DFT results

formula & symmetry & case & theory & work function [eV] \\
\hline
Zr2WSi2 & P4/mbm & (1 1 0) surface, terminated by half a plane of Si over Zr2Si2 & DFT-r2SCAN & 4.70 \\
NiPt5 & P4/mmm & (0 0 1) surface, terminated by Pt over Ni & DFT-r2SCAN & 5.51 \\
Bi3S4 & C2/m & (4 0 -1) surface, terminated by Bi over S & r2SCAN+rVV10 & 4.05 \\
Ti2CO & R3m & (10-11) surface, terminated by Ti over O & DFT-r2SCAN & 3.18 \\
BaCa14Mg & Amm2 & (0 1 1) surface, terminated by BaCa3 over 4 Ca & DFT-r2SCAN & 2.67 \\
Mn3Fe3Ga2 & Pmmm & (0 0 1) surface, terminated by MnFe over MnGa & DFT-r2SCAN & 4.52 \\
La3TiBi5 & P63/mcm & (0001) surface, terminated by Bi (out of TiBi2) over La3Bi3 & r2SCAN+rVV10 & 4.00 \\
Y4Sb3 & I-43d & (100) surface, ending in half a plane of Y over 2 Sb & r2SCAN+rVV10 & 3.51 \\
Ag3BiTe4 & C2/m & (0 0 1) surface, terminated by half a plane of AgBi over Te & r2SCAN+rVV10 & 4.58 \\
ε-Ag3Sn & - & (0 1 0) surface, terminated by half a plane of Ag over AgSn & DFT-r2SCAN & 4.26 \\
Ti8CN7 & Fm-3m & (3 1 1) surface, terminated by half a plane of Ti over 4 N & DFT-r2SCAN & 2.59 \\
LaIr5 & P6/mmm & (0001) surface, terminated by LaIr2 over 3 Ir & DFT-r2SCAN & 4.17 \\
Fe6AlGe & P4/mmm & (100) surface, ending in 4 Fe over Fe2AlGe & DFT-r2SCAN & 4.60 \\
Ru2NbAl & Fm-3m & (111) surface, ending in Ru over Nb & DFT-r2SCAN & 4.44 \\
LaFeRhGe2 & I-4m2 & (1 0 3) surface, terminated by half a plane of Fe over Rh & DFT-r2SCAN & 3.64 \\
B2 ScAg & - & (1 1 1) surface, terminated by Sc over Ag & DFT-r2SCAN & 2.83 \\
TbAl2 (terbium dialuminide) & Fd-3m & (1 1 1) surface, terminated by half a plane of Tb over 3 Al & DFT-r2SCAN & 2.68 \\
CaAg2IrF8 & P2/m & (0 0 1) surface, terminated by F over 2 Ag & DFT-r2SCAN & 6.91 \\
Sc4BBi2 & I4/mmm & (103) surface, ending in half a plane of Sc over Sc and Bi & DFT-r2SCAN & 2.95 \\
V5Ge & Cmmm & (001) surface, ending in 3 V over V2Ge & DFT-r2SCAN & 4.22 \\
Ba3Sc2Cr2As2O5 & I4/mmm & (001) surface, ending in half a plane of Ba over 2 O & DFT-r2SCAN & 1.07 \\
CaLaPdZn & Amm2 & (0 1 1) surface, terminated by Zn over Pd & DFT-r2SCAN & 3.71 \\
YCo4B4 & P42/nmc & (1 0 0) surface, terminated by B over half a plane of Co and YCo2B2 & DFT-r2SCAN & 4.43 \\
Mo5Al22 & Fdd2 & (0 1 0) surface, terminated by Al over Al and Al & DFT-r2SCAN & 4.16 \\